HSE06 predicts that NaBZrO4 in I-4, tetragonal has a lowest optical phonon at the zone centre (negative if imaginary) of 125.5 cm⁻¹. PET-MAD-S 1.6 (machine-learned potential) gives hexagonal tungsten disilicide in P6222, hexagonal (uniaxial ε_[11-20] = +1.6%, ε_⊥ = 0) a lowest optical phonon at the zone centre (negative if imaginary) of 144.7 cm⁻¹. optB88-vdW predicts that Cs2LiInF6 in P-3m1 has a lowest optical phonon at the zone centre (negative if imaginary) of 50.67 cm⁻¹. PET-OMat-S (machine-learned potential) predicts that Ga3NAs2 in P3m1, trigonal has a lowest optical phonon at the zone centre (negative if imaginary) of 38.92 cm⁻¹.